compound & system & method & remark & lowest-formation-energy charge state with the Fermi level at the valence band edge of 4H-SiC [e] & equilibrium defect charge with EF aligned to the bottom of the conduction band of 4H-SiC [e] \\
\hline
a Si vacancy near the interface of SiO2 on 4H-SiC(1-100) & 5.5 Å into the 4H-SiC from interface 1, at a site bonded to 4 C & HISS & one site in one model; shallow levels aren't counted; the defect moves or rebonds away from this site & 2 & -3 \\